DFT results

* amorphous oxide with a metal composition of In:Ga:Zn = 1:3:6, O atom (bonded to 1 Ga and 2 Zn; 3.47 Å from the defect) at interstitial H (charge +1; as a hydroxyl; nearest metals Zn at 2.2 Å, Zn at 2.4 Å, Zn at 2.4 Å, Ga at 2.6 Å and Zn at 2.8 Å): LAK on r2SCAN geometries (remark: such values missed their lab check; a learned potential made the glass; includes a lasting rearrangement of the glass) quadrupole coupling C_Q of ¹⁷O 5.06 MHz